{"formula": "NbSiAs", "sg": "#129", "xc": "r2SCAN", "formation energy [eV per atom]": -0.6}
{"formula": "LaNiSb", "sg": "F-43m", "xc": "r2SCAN", "formation energy [eV per atom]": -0.9}
{"formula": "Al3Ti8O16 (aluminum titanium oxide)", "sg": "#115", "xc": "r2SCAN", "formation energy [eV per atom]": -3.1}
{"formula": "La3Ga3Al2O12 (lanthanum gallium aluminum oxide)", "sg": "#230", "xc": "r2SCAN", "formation energy [eV per atom]": -3.0}
{"formula": "LiNO3", "sg": "#167", "experimental value": "formation enthalpy -482.3 kJ/mol (trigonal, 298 K)", "xc": "r2SCAN", "formation energy [eV per atom]": -1.0}
{"formula": "ScTi2B6 (scandium titanium boride)", "sg": "#191", "xc": "r2SCAN", "formation energy [eV per atom]": -1.0}
{"formula": "W2ReB2C2", "sg": "#186", "xc": "r2SCAN", "formation energy [eV per atom]": -0.2}
{"formula": "B6TeO12", "sg": "#148", "xc": "r2SCAN", "formation energy [eV per atom]": -2.1}
{"formula": "NiTeSe", "sg": "#62", "xc": "PBEsol", "formation energy [eV per atom]": -0.3}
{"formula": "CaAlO(BO3)", "sg": "#15", "xc": "r2SCAN", "formation energy [eV per atom]": -3.1}
{"formula": "Cs2NaCdBiTe", "sg": "#26", "xc": "r2SCAN+rVV10", "formation energy [eV per atom]": -0.7}
{"formula": "Cs2BiSb (cesium bismuth antimonide)", "sg": "#19", "xc": "r2SCAN+rVV10", "formation energy [eV per atom]": -0.6}